crystal, symmetry, case, functional, remark, result
wurtzite gallium mononitride, "P63mc, no. 186", "calcium–iron complex (CaGa–FeGa), lowest formation energy configuration for each q", HSE06 hybrid DFT, not checked against measurements, "E_f(strained) − E_f(unstrained) for q = -1 at EF = E_VBM, hydrostatic ΔV/V0 = -1.5% 226 meV; E_f(strained) − E_f(unstrained) for q = -1 at EF = E_VBM, hydrostatic ΔV/V0 = +1.5% -223 meV; formation energy at -2% (001) biaxial strain relative to the unstrained crystal, charge state -1, Fermi level at the valence band maximum 460 meV; formation energy at +2% (001) biaxial strain relative to the unstrained crystal, charge state -1, Fermi level at the valence band maximum -653 meV; formation energy at -1% strain under [100] uniaxial stress relative to the unstrained crystal, charge state -1, energetically most favourable orientation, Fermi level at the valence band maximum 38 meV; formation energy at +1% strain under [100] uniaxial stress relative to the unstrained crystal, charge state -1, energetically most favourable orientation, Fermi level at the valence band maximum -126 meV"
amorphous Ga2O3, -, "O atom (bonded to 3 Ga; 3.63 Å from the defect) at an O vacancy holding one H (charge +1; as H on metal; the missing O was bonded to 3 Ga; nearest metals Ga at 1.9 Å, Ga at 2.1 Å, Ga at 2.1 Å, Ga at 3.0 Å and Ga at 3.2 Å)", LAK on r²SCAN geometries, such values missed their lab check; a learned potential made the glass, ¹⁷O QCC (C_Q) 4.83 MHz
monoclinic HfO2, P21/c, "C on O's site next to Sr on Hf's site, charge -1, spin 1/2, on the O site with 3 Hf at a mean 2.08 Å, about C1 symmetry, nucleus: C with 1 O at 1.47 Å and 2 Hf at 2.15 to 2.25 Å, part of the defect and with the most spin", PBEsol on HSE06 geometries, -, "¹³C isotropic hyperfine parameter a_iso 58.3 MHz; dipolar part of the ¹³C hyperfine interaction, (A∥ − A_iso)/2 58.0 MHz; spin density integrated over the atom's Voronoi cell 0.657 electrons"
4-atom Re cluster on the Ta(110) surface, -, no reaction with the surface, DFT (PBEsol), the same calculation in r2SCAN+rVV10 missed its lab check, E(heaped or upright) − E(flat-lying) 2.19 eV
the reaction IrF6* → IrF5* + F* on Ir(211) precovered with 3.7 Al per nm², -, 1.09 nm² cell, harmonic transition-state theory on r²SCAN+rVV10//rev-vdW-DF2, "the same calculation in rev-vdW-DF2 missed its lab check on clean surfaces' barriers; the surface itself rearranges; may be too fast, as any rise to the separated fragments isn't counted", log10 of the reactive sticking coefficient at 300 °C 0.0
amorphous In-Ga-O with In:Ga = 2:1, -, "O atom (bonded to 2 In and 1 Ga; 2.67 Å from the defect) at interstitial H (charge +1; as a hydroxyl; nearest metals In at 2.5 Å, In at 2.7 Å, Ga at 2.7 Å, In at 2.7 Å and In at 2.9 Å)", LAK on r²SCAN geometries, such values missed their lab check; a learned potential made the glass, ¹⁷O QCC (C_Q) 4.91 MHz
isolated Ir adatom on the bare Si–O–Si-reconstructed α-quartz SiO2(0001) slab, -, -, r²SCAN+rVV10, this method missed its lab check on barriers; it may desorb before it hops, hopping diffusion barrier E_hop along the lowest-barrier direction 1.156 eV
α-quartz GeO2, P3121, "vacancy of Ge next to interstitial H, charge 0, spin 1/2, about C1 symmetry, nucleus: Ge with 4 O at 1.73 to 1.78 Å, 1.78 Å from the atom with the most spin", HSE06 hybrid DFT, the isotropic part lacks core polarization, ⁷³Ge isotropic HF parameter a 24.4 MHz; anisotropic ⁷³Ge hyperfine coupling constant b (A∥ = a + 2b) 0.48 MHz
zircon (ZrSiO4), -, magnesium incorporated on the silicon sublattice (MgSi), DD-RSH-CAM, this charge state isn't settled, "shortest Mg–O bond length, q = +1 1.82 Å; off-center displacement of Mg (charge state +1) 1.59 Å; shortest Mg–O bond length, q = -2 1.86 Å; off-center displacement of Mg (charge state -2) 0.00 Å"
an antiparallel bilayer of Bi2Se3 in AbCaB CbAcB stacking, -, "sites lettered from the bottom, anions in capitals", HSE06 on r²SCAN+rVV10 geometries, not checked against measurements; rough at this method's coarser settings, V_top − V_bottom (mean electrostatic potential at each layer's atoms) 3.4 mV
"hydroxylated rutile SnO2(110), with 4.7 terminal OH and 4.7 bridging OH per nm²", -, "etch step *Sn + *OH + HBr(g) → *Sn-Br + H2O(g) (HBr turning OH into H2O), cell area 1.29 nm²", r²SCAN+rVV10, not checked against measurements; a higher saddle may lie on the way; a lower path may exist; sensitive to the slab's thickness; the saddle covers only a later part of the step, energy of the transition state with respect to the infinitely separated reactants -0.05 eV
"hydroxylated bixbyite Y2O3(111), with 3.1 bridging OH per nm²", -, "O atom (in ClMoO2; bonded to Mo) of reacted MoO2Cl2 (split into ClMoO2 (on O and Y) and Cl (on Y)), coverage 0.52 per nm²", HSE06 ΔSCF on r²SCAN+rVV10 geometries, "its lab check passed, but had no case like this; other products may be lower", "O 1s binding energy (referenced to the vacuum level of the adsorbate-free surface, calibrated to one measured line) 534.77 eV; XPS chemical shift of O 1s from the substrate component 1.97 eV"